{"compound": "La₄PdIn", "space_group": "C2/c", "method": "DFT-r2SCAN", "5s orbital population per In atom (occupied states)": 1.2, "centroid of the occupied In 5s PDOS (EF = 0) [eV]": -5.35, "5p orbital population per In atom (occupied states)": 2.1, "centroid of the occupied In 5p PDOS (EF = 0) [eV]": -1.26}
{"compound": "TlCuFeBr₅", "space_group": "C2/c", "method": "r2SCAN+U+rVV10", "Vzz(Tl) [×10²¹ V/m²]": 5.49, "electric field gradient asymmetry η at the thallium nucleus": 0.21, "Vzz(Cu) [×10²¹ V/m²]": -8.53, "electric field gradient asymmetry η at the copper nucleus": 0.20, "magnitude of e²qQ/h at the Cu site [MHz]": 45.4, "highest Cu NQR frequency [MHz]": 22.8}
{"compound": "Na₄LiPa₃S₈", "space_group": "R3̄m", "method": "DFT-r2SCAN", "⟨q_Bader⟩(Na) [e]": 0.87, "⟨q_Bader⟩(Li) [e]": 0.91, "⟨q_Bader⟩(Pa) [e]": 2.14, "⟨q_Bader⟩(S) [e]": -1.35}
{"compound": "C₁₅H₁₇N₅S₂", "space_group": "P1̄", "method": "r2SCAN+rVV10", "electron density-of-states effective mass [m_0]": 9.6, "effective DOS Nc (T = 300 K) [cm⁻³]": 7.4e+20, "gap to the next-higher conduction band [eV]": 0.11, "mh [m_0]": 13, "DOS effective mass m*_DOS (holes) [m_0]": 9.8, "effective DOS Nv (T = 300 K) [cm⁻³]": 7.7e+20}
{"compound": "Sr₂Pd₅Cu₂Sb", "space_group": "P4/mbm", "method": "DFT-r2SCAN", "Im ε_inter at ħω = 0.5 eV": 34, "Im ε_inter at ħω = 0.75 eV": 20, "Im ε_inter at ħω = 1 eV": 18, "Im ε_inter at ħω = 1.25 eV": 26, "Im ε_inter at ħω = 1.5 eV": 27, "Im ε_inter at ħω = 2 eV": 24}
{"compound": "MoMnIr2", "space_group": "P4/mmm", "method": "DFT-r2SCAN", "unscreened Drude ħω_p [eV]": 5.92, "minimum unscreened ħω_p over polarizations [eV]": 5.82, "solar absorptance at zero transmittance [%]": 36, "visible transmittance T_vis at a film thickness of 10 nm [%]": 8, "hyperbolic window width [eV]": 0.00, "average imaginary part of the interband relative permittivity (800–2500 nm)": 34}
{"compound": "Pd8Al2Se", "space_group": "P4/mmm", "method": "DFT-r2SCAN", "average imaginary part of the interband relative permittivity (800–2500 nm)": 52}
{"compound": "BaSr₂Pd₉", "space_group": "R3̄m", "method": "DFT-r2SCAN", "L* value": 79, "CIE a*": -3, "color parameter b*": 5, "CIELAB chroma C*": 6}
{"compound": "AgHg₂InSe₄", "space_group": "I4̄2m", "method": "r2SCAN+rVV10", "Pugh's ratio B/G": 4.24, "longitudinal wave velocity [km s⁻¹]": 3.12, "sound velocity vT (shear mode) [km s⁻¹]": 1.32, "average sound velocity [km s⁻¹]": 1.50, "Debye temperature [K]": 146, "theoretical minimum κL [W m⁻¹ K⁻¹]": 0.35}
{"compound": "BaSc(BO₃)₂", "space_group": "R3̄", "method": "DFT-r2SCAN", "compression modulus [GPa]": 85}
{"compound": "LaAl₂CmO₆", "space_group": "Imm2", "method": "DFT-r2SCAN", "5d orbital population per La atom (occupied states)": 1.2, "occupied La 5d band centre relative to the VBM [eV]": -3.34, "4f orbital population per La atom (occupied states)": 0.2, "occupied La 4f band centre relative to the VBM [eV]": -2.34, "3p orbital population per Al atom (occupied states)": 0.6, "occupied Al 3p band centre relative to the VBM [eV]": -4.61}
{"compound": "Hf₂MoSb", "space_group": "P4/mmm", "method": "DFT-r2SCAN", "Hf magnetic moment [μ_B]": 0.07}
{"compound": "As2S5", "space_group": "Fdd2", "method": "r2SCAN+rVV10", "second-order elastic constant C11 [GPa]": 15.7, "second-order elastic constant C12 [GPa]": 3.2, "second-order elastic constant C13 [GPa]": 5.9, "second-order elastic constant C22 [GPa]": 56.8, "second-order elastic constant C23 [GPa]": 3.6, "second-order elastic constant C33 [GPa]": 14.0}
{"compound": "ScSe2Br2", "space_group": "P-1", "method": "r2SCAN+rVV10", "DOS effective mass m*_DOS (holes) [m_0]": 9.1, "effective DOS Nv (T = 300 K) [cm⁻³]": 6.9e+20, "energy offset between the first and second valence bands [eV]": 0.36}
{"compound": "K₃YSb₂O₆", "space_group": "P3̄m1", "method": "DFT-r2SCAN", "Vzz(Y) [×10²¹ V/m²]": -1.91, "electric field gradient asymmetry η at the yttrium nucleus": 0.00, "Vzz(Sb) [×10²¹ V/m²]": -31.7, "electric field gradient asymmetry η at the antimony nucleus": 0.00, "magnitude of e²qQ/h at the Sb site [MHz]": 417, "highest Sb NQR frequency [MHz]": 125}
{"compound": "CaNi2Ga3", "space_group": "P6/mmm", "method": "DFT-r2SCAN", "average volume per atom [Å³/atom]": 15.8}